Calculated properties

Q: What does PBEsol give for the band of the Si-O stretch of OH bonded to Si (mixed with the motion of the slab's own bonds; the lower in wavenumber of 2 such; one mode per cell) at the reacting site after the step O-H* + O-HfI3* → (O)2HfI2* + HI (earlier: HfI4 binds at O-H and loses I as HI) on a-SiO<sub>2</sub> with 4.1 surface OH sites per nm² (1.5 nm² cell) (remark: one small patch, and a learned potential made the glass; the product may have lower forms)?
A: The avg. bond length (stretching bonds) is 1.632 angstrom.